Crystal	Case	Functional	Remark	Result
aqueous cleavage of the Ga-O bond of [Ga(OH)3-OSi(OH)3]⁻ (a cluster model of a silicate of Ga) by F⁻	3 additional explicit waters, etchant concentration 1 mol/L, via initial coordination of the entering group to the metal	r2SCAN-D4/SMD//B3LYP-D4	this method missed its lab check; continuum solvation is poor at so high a charge; includes the metal's uptake of water; the metal may hold too few waters; forms with a further bridge, which can be much lower, were left out	Gibbs free energy of the reactant complex relative to the separated reactants at 25 °C 8.1 kJ mol⁻¹; ΔG_TS1 relative to the sum of the isolated reactants (Ga–F bond making, T = 25 °C) 22.4 kJ mol⁻¹; ΔG of the intermediate vs. separated reactants (bond intact, new ligand other than H2O on the metal, 25 °C) 20.3 kJ mol⁻¹; ΔG of TS2 vs. separated reactants (Ga–O cleavage, 25 °C) 48.1 kJ mol⁻¹; Gibbs free energy of the product complex relative to the separated reactants at 25 °C 35.2 kJ mol⁻¹
Si–N bond cleavage by aqueous HF2⁻ in the silicon nitride cluster model Si(OH)3-NHSiH3	3 additional explicit water molecules, 1 M etchant, associative mechanism	LC-ωPBE-D3(BJ)/SMD//B3LYP-D4	this method missed its lab check	Gibbs free energy of the reactant complex relative to the separated reactants at 25 °C 15.0 kJ mol⁻¹; G(TS1) − G(separated reactants) for Si–F bond formation with H transfer at 25 °C 52.6 kJ mol⁻¹; Gibbs energy change from the separated reactants to the first intermediate (adduct) at 25 °C 34.4 kJ mol⁻¹; TS2 free energy vs. free reactants (2 H transfers, 25 °C) 59.2 kJ mol⁻¹; Gibbs free energy of the second intermediate (adduct) relative to the separated reactants at 25 °C 0.3 kJ mol⁻¹; TS3 free energy vs. free reactants (Si-N bond rupture, 25 °C) 14.3 kJ mol⁻¹
wet-etch step in which aqueous HF2⁻ and NH4⁺ together break the Si-O bond of the SiO2 model Si(OSiH3)(OH)2-OSiH3	3 additional explicit water molecules, 1 M preassociated etchant, associative pathway	ωB97M-V/C-PCM//B3LYP-D4	this method missed its lab check	Gibbs free energy of the reactant complex relative to the separated reactants at 25 °C 15.8 kJ mol⁻¹; ΔG_TS1 relative to the sum of the isolated reactants (Si–F bond making, T = 25 °C) 54.8 kJ mol⁻¹; Gibbs energy change from the separated reactants to the first intermediate (adduct) at 25 °C 36.6 kJ mol⁻¹; Gibbs free energy of the second intermediate (adduct) relative to the separated reactants at 25 °C 42.6 kJ mol⁻¹; Gibbs free energy of the product complex relative to the separated reactants at 25 °C 20.4 kJ mol⁻¹
aqueous cleavage of the Ge-N bond of Ge(OH)3-NHGeH3 (a cluster model of germanium oxynitride) by HCl	3 additional explicit water molecules, 1 M preassociated etchant, associative pathway	LC-ωPBE-D3(BJ)/SMD//B3LYP-D4	this method missed its lab check	Gibbs free energy of the reactant complex relative to the separated reactants at 25 °C -28.0 kJ mol⁻¹; ΔG_TS1 relative to the sum of the isolated reactants (Ge–Cl bond making, T = 25 °C) -16.7 kJ mol⁻¹; ΔG of the adduct intermediate with respect to the separate reactants at 25 °C -28.1 kJ mol⁻¹; ΔG of TS2 vs. separated reactants (Ge–N cleavage, 25 °C) 11.1 kJ mol⁻¹; Gibbs free energy of the product complex relative to the separated reactants at 25 °C -32.0 kJ mol⁻¹
Si-N cleavage in SiH(NH2)2-NHSiH3 (cluster model of H-rich nitride or polysilazane, etchant: HF2⁻, solvent: water)	3 additional explicit water molecules, 1 M etchant, associative mechanism	LC-ωPBE-D3(BJ)/SMD//B3LYP-D4	this method missed its lab check	Gibbs free energy of the reactant complex relative to the separated reactants at 25 °C 22.0 kJ mol⁻¹; ΔG_TS1 relative to the sum of the isolated reactants (Si–F bond making, T = 25 °C) 34.2 kJ mol⁻¹; Gibbs energy change from the separated reactants to the first intermediate (adduct) at 25 °C -34.9 kJ mol⁻¹; G(TS2) − ΣG(isolated reactants) for the Si–F bond-forming step at 25 °C 34.5 kJ mol⁻¹; Gibbs free energy of the second intermediate (adduct) relative to the separated reactants at 25 °C 9.6 kJ mol⁻¹; G(TS3, H transfer) − G(isolated reactants) at 25 °C 23.6 kJ mol⁻¹
aqueous cleavage of the As-O bond of As(OH)2-OAs(OH)2 (a cluster model of the native oxide of a III-V compound of As) by OH⁻	3 additional explicit water molecules, 1 M etchant, associative mechanism	PBE0-D3(BJ)/SMD//B3LYP-D4	this method missed its lab check	Gibbs free energy of the reactant complex relative to the separated reactants at 25 °C -14.4 kJ mol⁻¹; ΔG_TS1 relative to the sum of the isolated reactants (As–O bond making, T = 25 °C) 36.5 kJ mol⁻¹; ΔG of the adduct intermediate with respect to the separate reactants at 25 °C 30.0 kJ mol⁻¹; ΔG of TS2 vs. separated reactants (As–O cleavage, 25 °C) 46.6 kJ mol⁻¹; Gibbs free energy of the product complex relative to the separated reactants at 25 °C -14.6 kJ mol⁻¹
aqueous cleavage of the Si-O bond of SiF-O at a corner of the cage Si4O6, whose other corners bear H (a cluster model of SiO2) by OH⁻	3 additional explicit water molecules, 1 M etchant, associative mechanism	LC-ωPBE-D3(BJ)/SMD//B3LYP-D4	this method missed its lab check	Gibbs free energy of the reactant complex relative to the separated reactants at 25 °C 39.0 kJ mol⁻¹; G(TS1) − G(separated reactants) for Si–O bond formation with H transfer at 25 °C 42.6 kJ mol⁻¹; ΔG of the adduct intermediate with respect to the separate reactants at 25 °C -65.6 kJ mol⁻¹; ΔG of TS2 vs. separated reactants (Si–O cleavage, 25 °C) -58.7 kJ mol⁻¹; Gibbs free energy of the product complex relative to the separated reactants at 25 °C -120.3 kJ mol⁻¹
aqueous-phase hydrolytic cleavage of the Si–F bond of Si(OH)2F-F with H3O⁺ as the acid	3 additional explicit water molecules, 1 M etchant, associative mechanism	DLPNO-CCSD(T)/CBS//B3LYP-D4 plus ωB97M-V/SMD solvation	this method missed its lab check; probably too high, as the hydronium must stay beside the bond	Gibbs free energy of the reactant complex relative to the separated reactants at 25 °C 34.1 kJ mol⁻¹; ΔG_TS1 relative to the sum of the isolated reactants (Si–O bond making, T = 25 °C) 61.8 kJ mol⁻¹; Gibbs energy change from the separated reactants to the first intermediate (adduct) at 25 °C 57.7 kJ mol⁻¹; TS2 free energy vs. free reactants (2 H transfers, 25 °C) 102.1 kJ mol⁻¹; Gibbs free energy of the second intermediate (adduct) relative to the separated reactants at 25 °C 69.8 kJ mol⁻¹; ΔG(isolated reactants → TS3) at 25 °C with Si-F bond breaking and H transfer in TS3 97.2 kJ mol⁻¹
the aqueous cleavage of the Si-Cl bond of SiH2(SiH3)-Cl (a cluster model of silicon after a halogen's etch) by water	3 further explicit waters, in pure water, associative path	ωB97M-V/C-PCM//B3LYP-D4	this method missed its lab check	Gibbs free energy of the reactant complex relative to the separated reactants at 25 °C 18.9 kJ mol⁻¹; ΔG of the adduct intermediate with respect to the separate reactants at 25 °C 15.7 kJ mol⁻¹; ΔG(TS2, Si–Cl cleavage + 2 H transfers) vs. separated reactants at 25 °C 22.9 kJ mol⁻¹; Gibbs free energy of the product complex relative to the separated reactants at 25 °C 5.8 kJ mol⁻¹
aqueous cleavage of the Si-Si bond of SiH3-SiH3 (a cluster model of silicon) by water (helped by NH3)	3 additional explicit water molecules, 1 M etchant, associative mechanism	LC-ωPBE-D3(BJ)/SMD//B3LYP-D4	this method missed its lab check	Gibbs free energy of the reactant complex relative to the separated reactants at 25 °C 27.8 kJ mol⁻¹; G(TS1) − G(separated reactants) for Si–O bond formation with H transfer at 25 °C 75.9 kJ mol⁻¹; Gibbs energy change from the separated reactants to the first intermediate (adduct) at 25 °C 71.0 kJ mol⁻¹; ΔG_TS2 (Si-Si breaking, T = 25 °C, relative to the free reactants) 93.8 kJ mol⁻¹; Gibbs free energy of the second intermediate (bond cleaved, new group on the central atom) relative to the separated reactants at 25 °C 77.9 kJ mol⁻¹; G(TS3, H transfer) − G(isolated reactants) at 25 °C 75.1 kJ mol⁻¹
aqueous cleavage of the Zn-O bond of Zn(OH)(H2O)2-OIn(OH)2(H2O) (a cluster model of an oxide of In, Ga, Zn or Sn, such as IGZO or ITO) by HF with H3O⁺	explicit solvation by 3 extra waters, 1 molar etchant in preassociated form, bond from metal to entering group formed first	ωB97M-V/C-PCM//B3LYP-D4	this method missed its lab check; includes the metal's uptake of water; the metal may hold too few waters; forms with a further bridge, which can be much lower, were left out	Gibbs free energy of the reactant complex relative to the separated reactants at 25 °C -93.1 kJ mol⁻¹; ΔG_TS1 relative to the sum of the isolated reactants (Zn–F bond making, T = 25 °C) -88.0 kJ mol⁻¹; ΔG of the intermediate vs. separated reactants (bond intact, new ligand other than H2O on the metal, 25 °C) -125.4 kJ mol⁻¹; ΔG of TS2 vs. separated reactants (Zn–O cleavage, 25 °C) -74.2 kJ mol⁻¹; Gibbs free energy of the product complex relative to the separated reactants at 25 °C -77.7 kJ mol⁻¹
the aqueous cleavage of the Si-N bond of Si(NH2)F2-NH2 (a cluster model of silicon nitride) by HF	3 further explicit waters, etchant at 1 mol/L, associative path	ωB97M-V/C-PCM//B3LYP-D4	this method missed its lab check	Gibbs free energy of the reactant complex relative to the separated reactants at 25 °C 29.8 kJ mol⁻¹; G(TS1) − G(separated reactants) for Si–O bond formation with H transfer at 25 °C 38.3 kJ mol⁻¹; Gibbs energy change from the separated reactants to the first intermediate (adduct) at 25 °C 16.4 kJ mol⁻¹; TS2 free energy vs. free reactants (2 H transfers, 25 °C) 33.0 kJ mol⁻¹; Gibbs free energy of the second intermediate (adduct) relative to the separated reactants at 25 °C -23.8 kJ mol⁻¹; TS3 Gibbs energy vs. free reactants (2 H transfers, 25 °C) -0.8 kJ mol⁻¹
aqueous cleavage of the Ge-O bond of GeH(GeH3)2-OH (a cluster model of germanium) by F⁻	3 additional explicit water molecules, 1 M etchant, associative mechanism	ωB97M-V/SMD//B3LYP-D4	this method missed its lab check	Gibbs free energy of the reactant complex relative to the separated reactants at 25 °C 26.2 kJ mol⁻¹; Gibbs energy change from the separated reactants to the first intermediate (adduct) at 25 °C 45.2 kJ mol⁻¹; Gibbs free energy of the second intermediate (adduct) relative to the separated reactants at 25 °C 76.7 kJ mol⁻¹; Gibbs free energy of the product complex relative to the separated reactants at 25 °C 45.3 kJ mol⁻¹
acid hydrolysis of the Si–N bond in the silicon nitride cluster model Si(NH2)2(OH)-NHSiH3 by H3O⁺ in aqueous solution	no further explicit waters, etchant at 1 mol/L, associative path	ωB97M-V/SMD//B3LYP-D4	this method missed its lab check; with so few waters the separated reactants lie too high, so the etchant seems too reactive	Gibbs free energy of the reactant complex relative to the separated reactants at 25 °C -85.4 kJ mol⁻¹; G(TS1) − G(separated reactants) for Si–O bond formation with H transfer at 25 °C -14.4 kJ mol⁻¹; Gibbs energy change from the separated reactants to the first intermediate (adduct) at 25 °C -135.0 kJ mol⁻¹; TS2 free energy referenced to the free reactants (H-transfer step, T = 25 °C) -11.0 kJ mol⁻¹; Gibbs free energy of the second intermediate (adduct) relative to the separated reactants at 25 °C -114.2 kJ mol⁻¹; TS3 free energy vs. free reactants (Si-N bond rupture, 25 °C) -93.9 kJ mol⁻¹
HF-assisted hydrolysis of the Si–O bond in the SiO2 cluster model Si(OSiH3)(OH)2-OSiH3 in aqueous solution	3 additional explicit water molecules, 1 M etchant, associative mechanism	ωB97M-V/C-PCM//B3LYP-D4	this method missed its lab check	Gibbs free energy of the reactant complex relative to the separated reactants at 25 °C 22.4 kJ mol⁻¹; ΔG_TS1 relative to the sum of the isolated reactants (Si–O bond making, T = 25 °C) 64.6 kJ mol⁻¹; Gibbs energy change from the separated reactants to the first intermediate (adduct) at 25 °C 64.6 kJ mol⁻¹; TS2 free energy vs. free reactants (3 H transfers, 25 °C) 98.1 kJ mol⁻¹; Gibbs free energy of the second intermediate (adduct) relative to the separated reactants at 25 °C 91.5 kJ mol⁻¹; Int3 adduct free energy vs. free reactants (25 °C) 91.2 kJ mol⁻¹
the aqueous cleavage of the Si-O bond of Si(OH)3-OH by F⁻ with NH4⁺	3 further explicit waters, etchant at 1 mol/L, its parts already together, associative path	DLPNO-CCSD(T)/CBS//B3LYP-D4 plus ωB97M-V/SMD solvation	this method missed its lab check	Gibbs free energy of the reactant complex relative to the separated reactants at 25 °C 15.5 kJ mol⁻¹; ΔG_TS1 relative to the sum of the isolated reactants (Si–F bond making, T = 25 °C) 50.3 kJ mol⁻¹; ΔG of the adduct intermediate with respect to the separate reactants at 25 °C 26.7 kJ mol⁻¹; free-energy change from the separated reactants to the second transition state (Si–O bond scission accompanied by hydrogen transfer) at 25 °C 52.0 kJ mol⁻¹; Gibbs free energy of the product complex relative to the separated reactants at 25 °C 26.4 kJ mol⁻¹
aqueous oxidation of the Si-H bond of Si(BH3⁻)(SiH3)(OH)-H (a cluster model of silicon with boron) by H2O2	+3 explicit H2O, 1 M etchant, 1-step oxidation	DLPNO-CCSD(T)/CBS//B3LYP-D4 plus ωB97M-V/SMD solvation	this method missed its lab check	Gibbs free energy of the reactant complex relative to the separated reactants at 25 °C 27.5 kJ mol⁻¹; free energy barrier from the separated reactants at 25 °C for forming Si–O and H–O bonds and breaking Si–H and O–O bonds with transfer of 4 H 126.5 kJ mol⁻¹; Gibbs free energy of the product complex relative to the separated reactants at 25 °C -426.1 kJ mol⁻¹
wet-etch step in which aqueous OH⁻ breaks the Si-H bond of the silicon model cluster SiH2(SiH3)-H	3 additional explicit water molecules, 1 M etchant, associative mechanism	DLPNO-CCSD(T)/CBS//B3LYP-D4 plus ωB97M-V/SMD solvation	this method missed its lab check	Gibbs free energy of the reactant complex relative to the separated reactants at 25 °C 30.0 kJ mol⁻¹; ΔG_TS1 relative to the sum of the isolated reactants (Si–O bond making, T = 25 °C) 55.3 kJ mol⁻¹; Gibbs energy change from the separated reactants to the first intermediate (adduct) at 25 °C 42.1 kJ mol⁻¹; ΔG of TS2 vs. separated reactants (Si–H cleavage, 25 °C) 73.8 kJ mol⁻¹; Gibbs free energy of the second intermediate (bond cleaved, new group on the central atom) relative to the separated reactants at 25 °C 59.3 kJ mol⁻¹; Gibbs free energy of the product complex relative to the separated reactants at 25 °C -62.6 kJ mol⁻¹
hydrolysis of the Ge–Cl bond of Ge(OH)3-Cl in water	microsolvated by 3 additional waters, in pure water, associative channel	PBE0-D3(BJ)/SMD//B3LYP-D4	this method missed its lab check	Gibbs free energy of the reactant complex relative to the separated reactants at 25 °C 8.9 kJ mol⁻¹; ΔG_TS1 relative to the sum of the isolated reactants (Ge–O bond making, T = 25 °C) 24.9 kJ mol⁻¹; Gibbs energy change from the separated reactants to the first intermediate (adduct) at 25 °C 7.9 kJ mol⁻¹; Gibbs free energy of the second intermediate (adduct) relative to the separated reactants at 25 °C 19.1 kJ mol⁻¹; TS3 free energy vs. free reactants (Ge-Cl bond rupture, 25 °C) 25.1 kJ mol⁻¹; Gibbs free energy of the product complex relative to the separated reactants at 25 °C 5.4 kJ mol⁻¹
aqueous cleavage of the Si-H bond of Si(SiH3)3-H (a cluster model of silicon) by F⁻ with NH4⁺	3 additional explicit water molecules, 1 M preassociated etchant, associative pathway	LC-ωPBE-D3(BJ)/SMD//B3LYP-D4	this method missed its lab check	Gibbs free energy of the reactant complex relative to the separated reactants at 25 °C 27.0 kJ mol⁻¹; ΔG_TS1 relative to the sum of the isolated reactants (Si–F bond making, T = 25 °C) 76.7 kJ mol⁻¹; ΔG of the adduct intermediate with respect to the separate reactants at 25 °C 70.8 kJ mol⁻¹; ΔG‡ of TS2 (Si–H scission with H transfer, 25 °C) measured from the separated reactants 106.0 kJ mol⁻¹; Gibbs free energy of the product complex relative to the separated reactants at 25 °C 15.5 kJ mol⁻¹
aqueous oxidation of the Si-H bond of Si(SiH3)3-H (a cluster model of silicon) by peracetic acid with HF	3 additional explicit water molecules, 1 M preassociated etchant, single-step oxidation	ωB97M-V/SMD//B3LYP-D4	this method missed its lab check	Gibbs free energy of the reactant complex relative to the separated reactants at 25 °C 21.1 kJ mol⁻¹; Gibbs free energy of the product complex relative to the separated reactants at 25 °C -374.0 kJ mol⁻¹
aqueous cleavage of the Si-O bond of SiF2-O in the ring SiF2O(SiH2O)2 (a cluster model of strained SiO2) by F⁻	3 additional explicit water molecules, 1 M etchant, associative mechanism	PBE0-D3(BJ)/SMD//B3LYP-D4	this method missed its lab check	Gibbs free energy of the reactant complex relative to the separated reactants at 25 °C 19.9 kJ mol⁻¹; Gibbs energy change from the separated reactants to the first intermediate (adduct) at 25 °C 1.8 kJ mol⁻¹; G(TS2) − ΣG(isolated reactants) for the Si–O bond-forming step at 25 °C 16.3 kJ mol⁻¹; Gibbs free energy of the second intermediate (adduct) relative to the separated reactants at 25 °C 3.1 kJ mol⁻¹; Gibbs free energy of the third transition state (Si–O cleavage with 3 H transfers) relative to the separated reactants at 25 °C 33.2 kJ mol⁻¹; Gibbs free energy of the product complex relative to the separated reactants at 25 °C -21.7 kJ mol⁻¹
aqueous cleavage of the Si-N bond of Si(NH2)2F-NHSiH3 (a cluster model of silicon nitride) by acetic acid	3 additional explicit water molecules, 1 M etchant, associative mechanism	r2SCAN-D4/SMD//B3LYP-D4	this method missed its lab check	Gibbs free energy of the reactant complex relative to the separated reactants at 25 °C 16.1 kJ mol⁻¹; ΔG_TS1 relative to the sum of the isolated reactants (Si–O bond making, T = 25 °C) 28.4 kJ mol⁻¹; Gibbs energy change from the separated reactants to the first intermediate (adduct) at 25 °C -7.2 kJ mol⁻¹; Gibbs free energy of the second intermediate (adduct) relative to the separated reactants at 25 °C -30.7 kJ mol⁻¹; TS3 Gibbs energy vs. free reactants (2 H transfers, 25 °C) -28.3 kJ mol⁻¹; Int3 adduct free energy vs. free reactants (25 °C) -45.3 kJ mol⁻¹
the aqueous cleavage of the Hf-N bond of Hf(NH2)3-NHHf(NH2)3 (a cluster model of a nitrogen-rich nitride of Hf) by HF with H3O⁺	3 further explicit waters, etchant at 1 mol/L, its parts already together, a path on which the metal first binds the new group	PBE0-D3(BJ)/SMD//B3LYP-D4	this method missed its lab check; includes the metal's uptake of water; the metal may hold too few waters; forms with a further bridge, which can be much lower, were left out	Gibbs free energy of the reactant complex relative to the separated reactants at 25 °C -565.3 kJ mol⁻¹; ΔG_TS1 relative to the sum of the isolated reactants (Hf–F bond making, T = 25 °C) -540.5 kJ mol⁻¹; ΔG of the intermediate vs. separated reactants (bond intact, new ligand other than H2O on the metal, 25 °C) -619.0 kJ mol⁻¹; ΔG of TS2 vs. separated reactants (Hf–N cleavage, 25 °C) -577.7 kJ mol⁻¹; Gibbs free energy of the product complex relative to the separated reactants at 25 °C -612.3 kJ mol⁻¹
the aqueous oxidation of the Si-P bond of SiH2(OH)-PH2 (a cluster model of phosphorus-doped silicon) by H2O2	3 further explicit waters, etchant at 1 mol/L, multistep oxidation	LC-ωPBE-D3(BJ)/SMD//B3LYP-D4	this method missed its lab check	Gibbs free energy of the reactant complex relative to the separated reactants at 25 °C 24.4 kJ mol⁻¹; Gibbs energy change from the separated reactants to the first intermediate (adduct) at 25 °C 79.8 kJ mol⁻¹; TS2 free energy referenced to the free reactants (H-transfer step, T = 25 °C) 89.4 kJ mol⁻¹; Gibbs free energy of the second intermediate (adduct) relative to the separated reactants at 25 °C 46.0 kJ mol⁻¹; Gibbs energy of the third transition state relative to the separated reactants (P-O forms, Si-P breaks, O-O breaks and 2 H transfers, 25 °C) 125.2 kJ/mol; Gibbs free energy of the product complex relative to the separated reactants at 25 °C -401.4 kJ mol⁻¹
the aqueous cleavage of the Si-Br bond of SiH2(SiH3)-Br (a cluster model of silicon after a halogen's etch) by OH⁻	3 further explicit waters, etchant at 1 mol/L, direct path with no adduct	ωB97M-V/SMD//B3LYP-D4	this method missed its lab check	Gibbs free energy of the reactant complex relative to the separated reactants at 25 °C 30.7 kJ mol⁻¹; Gibbs free energy of the product complex relative to the separated reactants at 25 °C -101.3 kJ mol⁻¹
the aqueous cleavage of the Si-O bond of Si(OH)3-OH by HF with H3PO4	3 further explicit waters, etchant at 1 mol/L, its parts already together, associative path	ωB97M-V/C-PCM//B3LYP-D4	this method missed its lab check	Gibbs free energy of the reactant complex relative to the separated reactants at 25 °C 23.7 kJ mol⁻¹; G(TS1) − G(separated reactants) for Si–F bond formation with H transfer at 25 °C 64.8 kJ mol⁻¹; Gibbs energy change from the separated reactants to the first intermediate (adduct) at 25 °C 34.1 kJ mol⁻¹; Gibbs free energy of the second intermediate (adduct) relative to the separated reactants at 25 °C 19.3 kJ mol⁻¹; TS3 free energy vs. free reactants (Si-O bond rupture, 25 °C) 22.8 kJ mol⁻¹; Gibbs free energy of the product complex relative to the separated reactants at 25 °C -3.6 kJ mol⁻¹
aqueous-phase scission of the silicon–germanium bond in SiH3-GeH3 (a molecular model for SiGe) by HF	3 additional explicit water molecules, 1 M etchant, associative mechanism	ωB97M-V/C-PCM//B3LYP-D4	this method missed its lab check	Gibbs free energy of the reactant complex relative to the separated reactants at 25 °C 39.9 kJ mol⁻¹; relative Gibbs free energy of TS1 (Si-F bond forming and 2 H transfers, 25 °C, separated reactants set to zero) 89.9 kJ mol⁻¹; ΔG of the adduct intermediate with respect to the separate reactants at 25 °C 90.0 kJ mol⁻¹; ΔG(TS2, Si–Ge cleavage + 2 H transfers) vs. separated reactants at 25 °C 94.0 kJ mol⁻¹; Gibbs free energy of the product complex relative to the separated reactants at 25 °C -42.5 kJ mol⁻¹
the aqueous cleavage of the Zr-O bond of Zr(OH)3-OZr(OH)3 (a cluster model of ZrO2) by H3PO4	3 further explicit waters, etchant at 1 mol/L, a path on which the metal first binds the new group	ωB97M-V/C-PCM//B3LYP-D4	this method missed its lab check; includes the metal's uptake of water; the metal may hold too few waters; forms with a further bridge, which can be much lower, were left out	Gibbs free energy of the reactant complex relative to the separated reactants at 25 °C -112.6 kJ mol⁻¹; ΔG_TS1 relative to the sum of the isolated reactants (Zr–O bond making, T = 25 °C) -99.0 kJ mol⁻¹; G_rel of the 1st intermediate (intact bond, new metal-bound group other than H2O, T = 25 °C, referenced to separated reactants) -161.0 kJ mol⁻¹; G(TS2) − ΣG(isolated reactants) for the Zr–O bond-forming step at 25 °C -95.4 kJ mol⁻¹; ΔG of the second intermediate vs. separated reactants (bond intact, new ligand other than H2O on the metal, 25 °C) -139.5 kJ mol⁻¹; TS3 Gibbs energy vs. free reactants (2 H transfers, 25 °C) -85.3 kJ mol⁻¹
the aqueous cleavage of the In-P bond of In(OH)2(H2O)-PH2 (a cluster model of InP) by H2SO4	3 further explicit waters, etchant at 1 mol/L, its parts already together, a path on which the metal first binds the new group	ωB97M-V/SMD//B3LYP-D4	this method missed its lab check; includes the metal's uptake of water; the metal may hold too few waters	Gibbs free energy of the reactant complex relative to the separated reactants at 25 °C -84.4 kJ mol⁻¹; ΔG_TS1 relative to the sum of the isolated reactants (In–O bond making, T = 25 °C) -70.0 kJ mol⁻¹; G_rel of the 1st intermediate (intact bond, new metal-bound group other than H2O, T = 25 °C, referenced to separated reactants) -95.9 kJ mol⁻¹; TS2 free energy vs. free reactants (2 H transfers, 25 °C) -13.1 kJ mol⁻¹; ΔG of the second intermediate vs. separated reactants (bond intact, new ligand other than H2O on the metal, 25 °C) -72.0 kJ mol⁻¹; TS3 free energy vs. free reactants (In-P bond rupture, 25 °C) -42.7 kJ mol⁻¹
H3PO4 attack in aqueous solution that breaks the Si–Si bond of the silicon model compound SiH3-SiH3	3 additional explicit water molecules, 1 M etchant, direct pathway without adduct formation	r2SCAN-D4/SMD//B3LYP-D4	this method missed its lab check	Gibbs free energy of the reactant complex relative to the separated reactants at 25 °C 32.5 kJ mol⁻¹; Gibbs free energy of the transition state (Si–O formation, Si–Si cleavage and 2 H transfers) relative to the separated reactants at 25 °C 126.6 kJ mol⁻¹; Gibbs free energy of the product complex relative to the separated reactants at 25 °C -45.4 kJ mol⁻¹
aqueous oxidation of the Si-C bond of SiF3-CH3 (a cluster model of a low-k organosilicate) by H2O2 with F⁻	3 extra explicit H2O, preassociated etchant at 1 mol/L, multistep oxidation	DLPNO-CCSD(T)/CBS//B3LYP-D4 plus ωB97M-V/SMD solvation	this method missed its lab check	Gibbs free energy of the reactant complex relative to the separated reactants at 25 °C 28.5 kJ mol⁻¹; G(TS1) − G(separated reactants) for Si–O bond formation with H transfer at 25 °C 41.3 kJ mol⁻¹; ΔG of the adduct intermediate with respect to the separate reactants at 25 °C 32.7 kJ mol⁻¹; Gibbs energy of the second transition state relative to the separated reactants (Si-O forms, C-O forms, Si-C breaks, O-O breaks and H transfer, 25 °C) 131.3 kJ/mol; Gibbs free energy of the product complex relative to the separated reactants at 25 °C -360.4 kJ mol⁻¹